Simulation summary

TiV3C3 (R3m) by r2SCAN => heat of formation -0.62 eV per atom